DFT results

Zr4FeCo3 (I4/mmm) | r2SCAN | elastic tensor component C11 217 GPa | elastic tensor component C12 96.9 GPa | elastic tensor component C13 79.3 GPa | elastic tensor component C33 234 GPa | elastic tensor component C44 59.9 GPa | elastic tensor component C66 78.0 GPa
Hf4N3 (C2/m) | r2SCAN | elastic tensor component C11 418 GPa | elastic tensor component C12 99.5 GPa | elastic tensor component C13 177 GPa | elastic tensor component C22 460 GPa | elastic tensor component C23 136 GPa | elastic tensor component C33 381 GPa
AgNa₃S₆U₂ (C2/m, no. 12) | r2SCAN | average Bader volume of Na 9.4 Å3 | average Bader volume of Ag 20.2 Å3 | average Bader volume of U 19.4 Å3 | average Bader volume of S 30.9 Å3
Sc₂Se₄Sr (P2/m, no. 10) | r²SCAN+rVV10 | me* (DOS) 0.79 m0 | effective density of states in the conduction band at 300 K 1.8e+19 per cm³ | splitting between the lowest and second-lowest conduction bands 0.90 eV | effective mass of holes 0.49 m0 | effective hole mass for density of states calculations 0.66 m0 | effective density of states in the valence band at 300 K 1.4e+19 per cm³
IrLi₄O₆Ru (C2, no. 5) | r2SCAN | absolute value of the spin moment μS at the Ru site (SOC included) 1.39 μB | absolute value of the spin moment μS at the Ir site (SOC included) 0.32 μB
Ba₂Pd₆SbSn (C2/m, no. 12) | r2SCAN | real permittivity ε′ at 633 nm 0.55 | optical dielectric constant (imaginary part, 633 nm) 17
At₂Co (I-42d, no. 122) | r²SCAN+rVV10 shifted to the HSE06 gap | ordinary index no at 589 nm (E ⊥ c) 2.47 | refractive index nc at 589 nm 2.51
triclinic FeO₄V (P-1, no. 2) | HSE06 | theoretical VBM–CBM gap 3.58 eV [experiment: band gap = 2.1 eV (phase I)]
Y4As3Se (I4/mmm) | r2SCAN | incompressibility 83 GPa
GaSbTi (P4/nmm, no. 129) | r2SCAN | atomic volume 19.3 Å³/atom
C₂NNb₄Sn (P-6m2, no. 187) | r2SCAN | 2p orbital population per C atom (occupied states) 3.2 | occupied C 2p band center relative to the Fermi level -5.01 eV | 2p orbital population per N atom (occupied states) 4.1 | occupied N 2p band center relative to the Fermi level -4.92 eV
CdHg₂Se₃ (Cc, no. 9) | r²SCAN+rVV10 | mercury 5d density of states at the Fermi energy per eV per mercury atom 0.001 | cadmium 4d density of states at the Fermi energy per eV per cadmium atom 0.00 | selenium 4p density of states at the Fermi energy per eV per selenium atom 0.007